compound & symmetry & case & functional & strain along the (0001) plane normal [%] \\
\hline
trigonal VSSe & P3m1 & ε$_{biax}$ = +2% in the (0001) plane & PBE+D3(BJ) & -1.228 \\
trigonal HfTi$_{2}$CN$_{2}$ & P3m1 & ε$_{biax}$ = +1.2% in the (0001) plane & PBEsol & -0.744 \\